r2SCAN meta-GGA run on rhombohedral AuGaS2 (gold gallium sulfide) (R-3m) finished: me* = 0.26 m0
r2SCAN+rVV10 run on monoclinic BiSbTe3 (Cm) finished: me* = 0.11 m0